DFT results

compound  method  remark  theoretical lower sheet's gap [eV]  theoretical upper sheet's gap [eV]
WS₂/PtSeTe heterobilayer  HSE06 with r²SCAN's spin-orbit shift  -  1.13  2.04
WSi₂N₄/ZrS₂ heterobilayer  HSE06 with r²SCAN's spin-orbit shift  unreliable, as it has next to no gap  1.98  2.73
CaFI/BiTeI heterobilayer  HSE06 with r²SCAN's spin-orbit shift  -  1.17  5.25
SiH/SbI₃ heterobilayer  HSE06 with r²SCAN's spin-orbit shift  -  2.42  2.91
CaFI/Mo₀.₂₅W₀.₇₅Se₂ heterobilayer  HSE06 with r²SCAN's spin-orbit shift  -  1.74  5.25
WSi₂N₄/HfNI heterobilayer  HSE06 with r²SCAN's spin-orbit shift  -  1.37  2.73
WTeSe/Mo₀.₂₅W₀.₇₅S₂ heterobilayer  HSE06 with r²SCAN's spin-orbit shift  -  2.05  1.49
PbO/SnSe heterobilayer  HSE06 with r²SCAN's spin-orbit shift  -  1.51  3.56
PtO₂/MoSe₂ heterobilayer  HSE06 with r²SCAN's spin-orbit shift  -  1.79  3.43
HfSe₂/WS₂ heterobilayer  HSE06 with r²SCAN's spin-orbit shift  -  2.04  1.13
ZnPS₃/InSe heterobilayer  HSE06 with r²SCAN's spin-orbit shift  -  2.39  3.43
LaOI/HfS₃ heterobilayer  HSE06 with r²SCAN's spin-orbit shift  -  1.94  4.50